When UCo (I2_13, cubic) is calculated with PBE, the E_form is -0.26 eV atom⁻¹. We ran r2SCAN on LiPt2Al (Fm-3m, cubic) and found that its E_form is -0.99 eV atom⁻¹. When LiIrF6 (R-3, rhombohedral) is calculated with r2SCAN, the E_form is -2.09 eV atom⁻¹. When YRuP (P4/nmm, tetragonal) is calculated with r2SCAN, the E_form is -1.10 eV atom⁻¹. When Mn4Pt3ThO12 (Im-3, cubic) is calculated with r2SCAN, the E_form is -1.82 eV atom⁻¹. We ran r2SCAN+U on Ag2V2F15 (P2/m) and found that its E_form is -2.15 eV atom⁻¹. When iron diantimonide (Pnnm, orthorhombic) (NM calculation) is calculated with r2SCAN, the E_form is 0.14 eV atom⁻¹. Experimentally, FeSb2 (Pnnm) has a formation enthalpy of -15.1 kJ/mol, or -0.0522 eV/atom (298 K). We ran PBE on Sc2RuB6 (Pmma, orthorhombic) and found that its E_form is -0.76 eV atom⁻¹. When potassium triselenide (Cmc2_1, orthorhombic) is calculated with r2SCAN+rVV10, the E_form is -0.96 eV atom⁻¹. We ran HSEsol on ordered Cs0.5K0.5AuCl3 (Cm, monoclinic) and found that its E_form is -1.11 eV atom⁻¹. When La2Zr3Si4 (P21/c) is calculated with r2SCAN, the E_form is -0.86 eV atom⁻¹. We ran r2SCAN+rVV10 on SrMn2O4 (Ama2, orthorhombic) and found that its E_form is -2.46 eV atom⁻¹. We ran optB86b-vdW on (H3O)Cl·H2O (Pm, monoclinic) and found that its E_form is -0.96 eV atom⁻¹. When U11N9 (C2/m, monoclinic) (NM calculation) is calculated with r2SCAN, the E_form is -1.18 eV atom⁻¹. When Mg2Ir5B2P (P4/mbm, tetragonal) is calculated with PBE, the E_form is -0.47 eV atom⁻¹. We ran HSE06 on Li2CuTaSe4 (Pma2, orthorhombic) and found that its E_form is -1.00 eV atom⁻¹. We ran r2SCAN on KRhF7 (C2/m, monoclinic) and found that its E_form is -1.78 eV atom⁻¹. We ran r2SCAN+rVV10 on Li3Cd2Fe3S8 (Cc, monoclinic) and found that its E_form is -0.85 eV atom⁻¹. We ran r2SCAN on Cs2RuO4Cl2 (R3m, rhombohedral) and found that its E_form is -1.35 eV atom⁻¹. When Cs2KCu3F12 (C2/m, monoclinic) is calculated with r2SCAN, the E_form is -2.21 eV atom⁻¹. We ran PBE on Cr3Pt (Pm-3n, cubic) and found that its E_form is -0.07 eV atom⁻¹. We ran r2SCAN on Tl2PdF4 (C2/m, monoclinic) and found that its E_form is -1.74 eV atom⁻¹. We ran PBE on Cs2NiO2 (I4/mmm, tetragonal) and found that its E_form is -1.13 eV atom⁻¹. We ran PBE on KLi2AlF6 (C2/m, monoclinic) and found that its E_form is -3.20 eV atom⁻¹. When Na2TcO3 (C2/m, monoclinic) is calculated with r2SCAN, the E_form is -1.81 eV atom⁻¹. We ran r2SCAN on Na2SnS3 (C2/m) and found that its E_form is -1.03 eV atom⁻¹. When CsInBr3 (Fm-3m, cubic) is calculated with HSEsol, the E_form is -1.34 eV atom⁻¹. We ran r2SCAN+rVV10 on FeVO3 (R3c, rhombohedral) and found that its E_form is -2.22 eV atom⁻¹. We ran HSEsol on RbZn3ScS5 (R3m) and found that its E_form is -1.34 eV atom⁻¹. When Yb2NiPb (Amm2, orthorhombic) is calculated with PBE, the E_form is -0.25 eV atom⁻¹. When Ba3Tb2O5Cl2 (I4/mmm, tetragonal) is calculated with r2SCAN+rVV10, the E_form is -3.38 eV atom⁻¹. When Am2O2(CN2) (P-3m1) is calculated with r2SCAN, the E_form is -1.94 eV atom⁻¹.